DFT results

1. HfSSe, 2D slab: PBE ionization energy 5.71 eV